Simulation summary

compound & system & functional & remark & result \\
\hline
CH$_2$CO* dissociation into CH$_2$* and CO* on Mo(110) & - & RPBE//rev-vdW-DF2 & not checked against measurements & reaction energy (each species adsorbed separately) -0.13 eV \\
amorphous SiO$_2$ with 4.1 OH/nm² & reaction O-H* + Hf(OtBu)4 → O-Hf(OtBu)3* + tBuOH (Hf(OtBu)4 = tetrakis(tert-butoxo)hafnium) at a full inhibitor layer of acetic acid (bound by AcOH + OH* → C2H3O2* + H2O; 3.4 per nm²), less one molecule per cell,, 1.45 nm² cell & optB88-vdW//r²SCAN+rVV10 & not checked against measurements; one patch of a glass that a learned potential made; the slab has a lower form & reaction energy (from the separated reactants to the adsorbed products) -1.79 eV \\
bare Ru(0001) & reaction C3H7O* → C3H6O + H* at a full inhibitor layer of isopropanol (bound by iPrOH → C3H7O* + ½ H2; 3.8 per nm²), 1.57 nm² cell & optB88-vdW//r²SCAN+rVV10 & r2SCAN+rVV10 missed its lab check on layers' densities and losses & reaction energy (to the adsorbed products) 0.24 eV; reaction energy (to the separated products) 1.09 eV; desorption energy of the gaseous product 0.85 eV \\
surface reaction HCHO_ads → HCO_ads + H_ads on single-crystal W(110) & - & RPBE//rev-vdW-DF2 & not checked against measurements & reaction energy (each species adsorbed separately) -0.58 eV \\
reaction RhCp(CO)2* → Rh(CO)2* + (Cp)* on Rh(211) & - & optB88-vdW//rev-vdW-DF2 & this method puts whole depositions too far uphill; a bond is so stretched that an adsorbate may be little more than its pieces & reaction energy (each species adsorbed separately) -0.18 eV \\
the reaction cyclo[CH(O)CH2CH2CHCHCH2CH2CH]* → cod* + O* on Ir(111) & cod: 1,5-cyclooctadiene & r²SCAN+rVV10//rev-vdW-DF2 & not checked against measurements & reaction energy (each species adsorbed separately) -0.24 eV \\
amorphous HfO2 with 6.7 OH per nm² & reaction O-H* + Hf(NMe2)4 → O-Hf(NMe2)3* + HNMe2 (Hf(NMe2)4 = tetrakis(dimethylamido)hafnium) at a full inhibitor layer of trimethoxy(propyl)silane (bound by Si(nPr)(OMe)3 + H* → SiC5H13O2* + CH4O; 2.5 per nm²), less one molecule per cell,, 1.19 nm² cell & HSE06-D3(BJ)//r²SCAN+rVV10 & not checked against measurements; one patch of a glass that a learned potential made & reaction energy (from the separated reactants to the adsorbed products) -0.82 eV; reaction energy (from the separated reactants to the separated products) -0.36 eV \\